{"compound": "Sc4CuAg5", "space_group": "Cmmm", "method": "r²SCAN", "volume [Å³/atom]": 19}
{"compound": "SnPSe3", "space_group": "P21/c", "system": "sulfur at the selenium position (S_Se) (site 2 of 3), 1 in 24", "method": "r2SCAN+rVV10", "remark": "doubtful: it includes the strain energy of another functional's geometry", "substitution energy [eV]": -0.3}
{"compound": "Zr2InN", "space_group": "R-3m", "method": "vdW-DF3-opt2", "density of states within about 0.2 eV of the Fermi level [states/eV per atom]": 0.443, "mean Fermi velocity [10⁵ m/s]": 3.705}
{"compound": "Zr6BiSb", "space_group": "Pm-3", "system": "silver at the bismuth position (Ag_Bi), 1 in 4", "method": "r2SCAN-L", "remark": "doubtful: it includes the strain energy of another functional's geometry", "substitution energy [eV]": 0.8}
{"compound": "Cr2Pd2C(10-11) surface", "space_group": "R-3m", "system": "7.2 Å film", "method": "MACE-MPA-0 (machine-learned potential)", "surface energy [J/m2]": 1.8}
{"compound": "Mg7Sn", "space_group": "I4/mmm", "system": "aluminum at the tin position (Al_Sn), 1 in 9", "method": "HSEsol", "density of states within about 0.4 eV of the Fermi level [states/eV per atom]": 0.339}
{"compound": "Al3Ga3N5P", "space_group": "P1", "method": "PET-OMat-S+D3(BJ) (machine-learned potential)", "volume [Å³/atom]": 12}
{"compound": "Y2NiN2", "space_group": "I4/mmm", "method": "GGA-PBEsol", "density of states within about 0.2 eV of the Fermi level [states/eV per atom]": 0.252, "shear modulus (Hill average) [GPa]": 91.45, "Young's modulus (Hill average) [GPa]": 229.4, "elastic constant C11 [GPa]": 288.4, "elastic constant C12 [GPa]": 95.57, "elastic constant C13 [GPa]": 70.37}
{"compound": "BaAgF6(11-20) surface", "space_group": "R-3m", "system": "3.8 Å film", "method": "v2-sregTM", "density of states within about 0.2 eV of the Fermi level [states/eV per atom]": 0.309}
{"compound": "Hf3Zr3GeSi2", "space_group": "P-62m", "method": "HSE", "volume [Å³/atom]": 20}
{"compound": "Zr2AlN", "space_group": "R-3m", "system": "(11-20) surface, 4.8 Å film", "method": "GGA-PBEsol", "density of states within about 0.2 eV of the Fermi level [states/eV per atom]": 0.476}
{"compound": "SrTiF5", "space_group": "C2/c", "method": "mBEEF", "largest spin moment on one atom [μB]": 0.960}
{"compound": "Ag5ZnIn", "space_group": "P4/mmm", "system": "neutral native indium interstitial (In_i), 28-atom cell", "method": "r²SCAN", "density of states within about 0.4 eV of the Fermi level [states/eV per atom]": 0.282}
{"compound": "CsZnCd3PAs2", "space_group": "Fmmm", "method": "SevenNet-l3i5 (machine-learned potential)", "formation energy [eV/atom]": -0.2}
{"compound": "Ca2FeRu3Si2P2", "space_group": "C2", "method": "GGA-PBEsol", "density of states within about 0.4 eV of the Fermi level [states/eV per atom]": 0.529, "energy of mixing from CaFe2SiP and CaRu2SiP in the I4mm structure [meV/atom]": 14.28}
{"compound": "MgY2Sc", "system": "(110) thin film, about 7 Å thick, with Cd for the outermost Mg", "method": "DFT-LDA", "density of states within about 0.2 eV of the Fermi level [states/eV per atom]": 1.729}
{"compound": "WMo3Se5Te3", "space_group": "Pm", "system": "Bi substituting for Te (site 2 of 3), 1 in 6", "method": "rVV10", "substitution energy [eV]": 1.3}
{"compound": "Ta4MoS3Se7", "space_group": "Cm", "system": "chlorine at the sulfur position (Cl_S) (site 1 of 3), 1 in 9", "method": "MS1", "remark": "doubtful: it includes the strain energy of another functional's geometry", "substitution energy [eV]": -0.5}
{"compound": "Cs2SrGe2Se4", "space_group": "C2/m", "method": "r²SCAN", "formation energy [eV/atom]": -1.1}
{"compound": "CuInCl4", "space_group": "I-4", "system": "neutral Cu vacancy, 30-atom cell, from the pure elements", "method": "AM05", "remark": "doubtful: it includes the strain energy of another functional's geometry", "formation energy [eV]": 0.5}
{"compound": "ordered Mg0.375Cd0.125Zn0.5O", "space_group": "C2", "method": "HSE", "calculated widest gap near the Fermi level [eV]": 3.214, "calculated gap between filled and empty levels [eV]": 3.214}
{"compound": "Cs2VF4", "space_group": "I4/mmm", "system": "(001) surface, 21.9 Å film", "method": "HSE", "remark": "not the ground state", "calculated band gap [eV]": 1.7}
{"compound": "zinc-blende MgSe", "space_group": "F-43m", "method": "r2SCAN+D4", "calculated widest gap near the Fermi level [eV]": 3.318, "calculated gap between filled and empty levels [eV]": 3.318, "expt.": "band gap = 4.05 eV (zinc blende, 300 K)"}
{"compound": "ordered YSn0.75Si1.25", "space_group": "C2", "method": "GGA-PBEsol", "formation energy [eV/atom]": -0.5}
{"compound": "NbW3Mo2(010) surface", "space_group": "Imma", "system": "9.5 Å film", "method": "r²SCAN", "work function [eV]": 4.2}
{"compound": "MnCo3B2", "space_group": "Fmm2", "method": "MACE-MPA-0 (machine-learned potential)", "formation energy [eV/atom]": -0.3}
{"compound": "Cu2ZnSiSe4", "space_group": "P1", "method": "r²SCAN", "mean electron effective mass [m_e]": 0.13}
{"compound": "Heusler MnRh2Al(110) surface", "system": "4.2 Å film", "method": "r²SCAN", "surface energy [J/m2]": 2.1}
{"compound": "Ba4ZnO", "space_group": "Cmcm", "system": "(100) surface, 10.2 Å film", "method": "GGA-PBEsol", "surface energy [J/m2]": 0.3}
{"compound": "CoNi2Cu2", "space_group": "P-3m1", "method": "GGA-PBEsol", "density of states within about 0.2 eV of the Fermi level [states/eV per atom]": 0.953, "spin polarisation near the Fermi level [%]": -63.58, "shear modulus (Hill average) [GPa]": 87.07, "Young's modulus (Hill average) [GPa]": 228.6, "elastic constant C11 [GPa]": 342.4, "elastic constant C12 [GPa]": 157.8}
{"compound": "NbRhAu(110) surface", "space_group": "I4mm", "system": "9.5 Å film", "method": "r²SCAN", "mean distance to the nearest neighbour [Å]": 2.586, "distance between the film's outermost nuclei [Å]": 7.384, "shortest distance between two atoms [Å]": 2.474}
{"compound": "CaSc2Cu9", "space_group": "C2/m", "system": "neutral scandium on the copper site (Sc_Cu) (site 3 of 3), 36-atom cell, from the pure elements", "method": "OFR2", "remark": "doubtful: it includes the strain energy of another functional's geometry", "formation energy [eV]": 0.5}